Calculated properties

[DFT-PBEsol] In3Al2P5 [Cm], neutral In vacancy (site 2 of 3), 30-atom cell, from the pure elements (remark: doubtful): formation energy = 4.43 eV
[rev-vdW-DF2] Mg6IrPd2 [#164], neutral vacant Mg site (next to 1 Ir, 3 Mg and 3 Pd), 36-atom cell, from the pure elements (remark: doubtful: it includes the strain energy of another functional's geometry): formation energy = 0.43 eV
[vdW-DF2] Pb6S2SeTe3 [#5], neutral antisite Se on the S sublattice (site 1 of 2), 36-atom cell, from the pure elements (remark: doubtful: it includes the strain energy of another functional's geometry): formation energy = 0.44 eV
[rVV10] Mo2S2SeTe [P-6m2], neutral Te-on-S antisite (site 1 of 2), 36-atom cell, from the pure elements: formation energy = 1.10 eV
[DFT-PBEsol] ordered Cs1.5Rb0.5CdPb [#6], neutral antisite Pb on the Cd sublattice, 32-atom cell, from the pure elements: formation energy = 0.31 eV
[DFT-PBEsol] ordered In0.625Al0.375As [#16], neutral vacant Al site (site 2 of 2), 32-atom cell, from the pure elements: formation energy = 3.61 eV
[PET-OMat-S+D3(BJ) (machine-learned potential)] ordered SnPtS3.5Te0.5 [#8], neutral vacant S site (site 3 of 5), 24-atom cell, from the pure elements: formation energy = 1.84 eV
[DFT-PBEsol] ordered SnS0.75Se0.25Te [#8], neutral vacant Se site, 48-atom cell, from the pure elements (remark: doubtful): formation energy = 0.99 eV
[DFT-PBEsol] KLa2TaO6 [#146], neutral antisite Ta on the La sublattice (site 2 of 2), 30-atom cell, from the pure elements: formation energy = 3.84 eV
[DFT-HSE06] ZnInNO [#26], neutral vacant In site, 32-atom cell, from the pure elements (remark: doubtful: it includes the strain energy of another functional's geometry): formation energy = 6.10 eV
[rVV10] Zr2Pt3Se10 [P-3m1], neutral Zr vacancy, 45-atom cell, from the pure elements: formation energy = 6.14 eV
[PBEsol+D3(BJ)] Ca6S5 [#12], neutral vacant S site (site 3 of 3), 33-atom cell, S-rich (remark: doubtful: it includes the strain energy of another functional's geometry): formation energy = 5.48 eV